Q: What does r²SCAN+D3(BJ) give for the (010) surface of MgCdZnO3 in Cm (10.0 Å film)?
A: The ionization potential is 5.9 eV.

Q: What does DFT (r2SCAN) give for a Cd5S4Se(11-20) slab in R3m (film thickness 6.2 Å)?
A: The ionization potential is 6.0 eV.

Q: What does HSEsol give for a Hf2KLaO6(100) slab in Imm2 (film thickness 11.7 Å)?
A: The ionization potential is 6.9 eV.

Task: estimate the DFT-PBEsol result for an Al2GaInP4(11-20) slab in P3m1 (film thickness 5.9 Å).
Answer: ionization potential 5.7 eV

Q: What does DFT (LDA) give for a Cd2S4SeZn3(11-20) slab in R3m (film thickness 7.9 Å)?
A: The ionization potential is 6.0 eV.

Q: What does DFT-PBE give for a wurtzite GeSi(11-20) slab (H-capped slab of thickness 5.9 Å)?
A: The ionization potential is 5.1 eV.

Q: What does r²SCAN+D3(BJ)-ATM give for a sheet of BiS3Sb in P21/m (1-layer slab)?
A: The ionization potential is 6.1 eV.

Q: What does HSE06@PBE give for a sheet of Ga2SSe in R3m (4L) (remark: doubtful)?
A: The ionization potential is 6.3 eV.

Task: estimate the PBE+D3(BJ) result for a barium disulfide(001) slab in Cmcm (film thickness 12.0 Å).
Answer: ionization potential 3.6 eV

Task: estimate the HSE06@PBE result for a sheet of WMoS2Se2 in Pm (2 layers).
Answer: ionization potential 5.4 eV

Q: What does DFT (r2SCAN) give for a sheet of MoSeTe in R3m (2L) (remark: doubtful)?
A: The ionization potential is 4.2 eV.

Q: What does DFT-PBE give for a sheet of MoO6W in Pmn21 (1-layer slab) (remark: doubtful)?
A: The ionization potential is 8.1 eV.